Cl_i in a-Ga2O3, mean over sites | HSE06 (relaxed in HSE06) + transition-state theory with r2SCAN prefactors (remark: a learned potential made the glass; not checked against measurements; a lower hop is often missed; one hop doesn't show how mobile it is) | log10 of the lowest-barrier hop's rate per second (charge -1, Cl moves to another place, at 100 °C): -11.3 | log10 of the lowest-barrier hop's rate per second (charge -1, Cl moves to another place, at 250 °C): -4.3 | log10 of the lowest-barrier hop's rate per second (charge -1, Cl moves to another place, at 400 °C): -0.5
an O vacancy in amorphous In-Ga-Zn oxide (In:Ga:Zn = 1:4:1), mean over sites | HISS + transition-state theory with r2SCAN prefactors (remark: a learned potential made the glass; not checked against measurements; in r2SCAN it would probably ionise first at most sites; a larger cell would probably lower r2SCAN's barrier at most sites) | log10 of the lowest-barrier hop's rate per second (charge 0, the vacancy moves, at 100 °C): -16.6 | log10 of the lowest-barrier hop's rate per second (charge 0, the vacancy moves, at 250 °C): -7.8 | log10 of the lowest-barrier hop's rate per second (charge 0, the vacancy moves, at 400 °C): -2.9
H_i defect in amorphous In-Ga-Zn oxide, cation ratio In:Ga:Zn = 5:1:6, mean over sites | HSE06 (relaxed in HSE06) + transition-state theory with r2SCAN prefactors (remark: a learned potential made the glass; not checked against measurements; leaves out hops that are too fast for the theory, which lowers the mean) | log10 of the lowest-barrier hop's rate per second (charge +1, the proton moves to another O, at 400 °C): 8.9
V_O defect in amorphous InGaZnO4 with a low density of 4.75 g/cm³, mean over sites | HSE06 (relaxed in HSE06) + transition-state theory with r2SCAN prefactors (remark: a learned potential made the glass; not checked against measurements) | log10 of the lowest-barrier hop's rate per second (charge +2, the vacancy moves, at 100 °C): 2.7 | log10 of the lowest-barrier hop's rate per second (charge +2, the vacancy moves, at 250 °C): 5.6 | log10 of the lowest-barrier hop's rate per second (charge +2, the vacancy moves, at 400 °C): 7.2
interstitial oxygen in amorphous indium gallium oxide (In:Ga = 1:5), mean over sites | HSE06 + transition-state theory with r2SCAN prefactors (remark: a learned potential made the glass; not checked against measurements; it may sooner change its charge at most sites; a lower hop is often missed) | log10 of the lowest-barrier hop's rate per second (charge 0, the O-O bond passes to another pair of O, at 100 °C): -5.7 | log10 of the lowest-barrier hop's rate per second (charge 0, the O-O bond passes to another pair of O, at 250 °C): -0.3 | log10 of the lowest-barrier hop's rate per second (charge 0, the O-O bond passes to another pair of O, at 400 °C): 2.7